{"formula": "Mg in place of one Si atom in the top plane of the Mo/Si-terminated tetragonal MoSi2(110) surface", "xc": "r2SCAN+rVV10 on rescaled rev-vdW-DF2 geometries", "remark": "the same calculation in rev-vdW-DF2 missed its lab check on pure metals", "substitution energy of Mg for Si relative to bulk Mg and bulk Si [eV]": 0.19, "segregation energy relative to the equivalent site 4.5 Å below the surface (negative if this site is favored) [eV]": -1.36}